DFT results

A two-dimensional (2D) nanosheet of WTe2 (2L, θ = 0°, Te-over-hollow registry) was studied in rev-vdW-DF2 (remark: doubtful), where its electron affinity equals 3.81 eV.
Within HSE06, a two-dimensional (2D) nanosheet of GaSe (bilayer, 180° twist, Se above a hollow site) is found to have an electron affinity of 3.46 eV.
A two-dimensional (2D) nanosheet of SnBiSbTe4 was studied in r²SCAN+rVV10 (remark: doubtful), where its electron affinity equals 4.40 eV.
Within PBE+D3(BJ), a sheet of SnS2 (two layers, parallel, S over a deeper S) is found to have an electron affinity of 5.23 eV.
Within PBE+D3(BJ), a two-dimensional (2D) nanosheet of Sb2Se2Te (2L, parallel, top-layer Se over bottom-layer Te) (remark: doubtful) is found to have an electron affinity of 4.15 eV.
A two-dimensional (2D) nanosheet of InSe (bilayer, 180° twist, Se above a hollow site) was studied in rev-vdW-DF2, where its electron affinity equals 4.99 eV.
A two-dimensional (2D) nanosheet of ordered GaTe0.5Se0.5 (bilayer, one layer rotated by 180°, Se directly above Ga) was studied in PBE+D3 (remark: doubtful), where its electron affinity equals 3.65 eV.
A two-dimensional (2D) nanosheet of ordered In0.5Ga0.5Se (bilayer, 180° twist, Se on top of Se) was studied in r²SCAN+rVV10 (remark: doubtful), where its electron affinity equals 4.59 eV.